First-principles data

Within r2SCAN + T-matrix and Boltzmann transport, vanadium incorporated on the Ga sublattice in GaAs (neutral defect with 2 unpaired electrons, concentration 1 × 10²⁰ cm⁻³) (remark: this method missed its lab check; leaves out scattering by the defect's spin or reorientation) is found to have a lattice contribution to thermal conductivity at 300 K including boundary scattering with L<sub>b</sub> = 20 nm of 6.58 W/m-K, a lattice contribution to thermal conductivity at 300 K including boundary scattering with L<sub>b</sub> = 100 nm of 14.0 W/m-K and a lattice contribution to thermal conductivity at 300 K including boundary scattering with L<sub>b</sub> = 1000 nm of 24.7 W/m-K.

Within PBE0-D3(BJ)//ωB97X-D3(BJ), the gas-phase dissociation SiEt3Cl → SiEt3 + Cl (remark: not checked against measurements) is found to have a bond cleavage energy at 0 K of 4.98 eV.

Interstitial N in monoclinic HfO2 (P21/c) (charge +1, atom: Hf with 7 O at 2.05 to 2.30 Å and 1 N at 2.45 Å, 2.4 Å from the defect) was studied in r²SCAN, where its ground-state Bader charge of Hf equals 2.66 e and its Δq<sub>Bader</sub>(Hf) relative to the pristine bulk equals 0.01 e.

Within r2SCAN+rVV10, the band of the torsion of CH3 bonded to N (mixed with the skeletal bend at Hf bonded to Ge and three N; 3 modes per cell) at the reacting site after the step Ge-H* + Hf(NMe2)4 → Ge-Hf(NMe2)3* + HNMe2 on H-terminated Ge(100)-(2×1) (one H per dimer atom) (cell covering 1.3 square nanometres) (remark: the product may have lower forms) is found to have a lower end of the band's harmonic frequency range of 314 cm-1 and an ω<sub>harm</sub> (highest mode of the band) of 338 cm-1.

Within PBE0-D3(BJ)//ωB97X-D3(BJ), the gas-phase ion-pair formation e⁻ + Ru(NMe2)3 → Ru(NMe2)2⁺ + NMe2⁻ + e⁻ (remark: not checked against measurements) is found to have a minimum energy thermochemically required for the reaction at 0 K of 8.87 eV.

B2 MgRh was studied in PBEsol + Boltzmann transport (remark: the same calculation in r2SCAN missed its lab check), where its resistivity due to electron-phonon scattering at 295 K equals 4.97 μΩ·cm, its resistivity due to electron-phonon scattering at 373 K equals 6.43 μΩ·cm and its resistivity due to electron-phonon scattering at 673 K equals 11.9 μΩ·cm.

Within optB88-vdW//rev-vdW-DF2, the reaction Mo(OH)* + H* → Mo* + H2O* on Mo/N-terminated β-Mo2N(001) (remark: the same calculation in rev-vdW-DF2 missed its lab check; the saddle is only one stage's, and another may be higher; a much lower path may exist; DFT didn't follow the whole path) is found to have a barrier height from the separately adsorbed reactants of 2.03 eV.

Within r2SCAN + Boltzmann transport with a constant mean free path, BaAg<sub>2</sub>Sn<sub>2</sub> (#139) (relaxed using the r2SCAN functional) (remark: this method missed its lab check; the bands' parts of the mean Hall coefficient nearly cancel, so unequal scattering could change even its sign) is found to have a 295 K Hall concentration (unsigned, from the mean Hall coefficient) of 14.3 ×10²² cm⁻³ and a Hall mobility at 295 K divided by the mean free path in nm of 0.262 cm² V⁻¹ s⁻¹.

Within r²SCAN, N occupying the oxygen site in amorphous 4:1:1 In-Ga-Zn oxide (on O site, pre-defect bond distances to Ga/In/In = 1.82/2.11/2.17 Å) (remark: a learned potential made the glass; not checked against measurements, and a related check on crystals missed; one site in one model) is found to have a (+1/-1) transition level above the valence band of 0.80 eV.

An In atom (bonded to 4 O and 1 H; to 5 O without the defect; 1.93 Å from the defect) at an O vacancy holding two H (charge +2; as one H on metal and a hydroxyl; the missing O was bonded to 1 In and 3 Zn; nearest metals In at 2.0 Å, Zn at 2.1 Å, Zn at 2.3 Å, Zn at 2.8 Å and Zn at 3.1 Å) in amorphous In-Ga-Zn oxide (In:Ga:Zn = 3:1:1) was studied in HSE06 on r2SCAN geometries (remark: such values missed their lab check, which had only other elements; a learned potential made the glass), where its ¹¹⁵In nuclear quadrupole coupling constant (C_Q) equals 87 MHz.

e + NbOBr<sub>3</sub> → O + NbBr<sub>3</sub>+ + 2e (dissociative ionization, gas phase) was studied in CCSD(T)//ωB97X-D3(BJ) (remark: not checked against measurements; some of this molecule's thresholds have a large triples correction), where its minimum energy thermochemically required for the reaction at 0 K equals 15.36 eV.

Within B2GP-PLYP-D3(BJ)//ωB97X-D3(BJ), the gas-phase dissociative electron attachment e⁻ + SnCl4(PMe3) → SnCl3(PMe3) + Cl⁻ (remark: not checked against measurements) is found to have a minimum energy thermochemically required for the reaction at 0 K of -0.19 eV.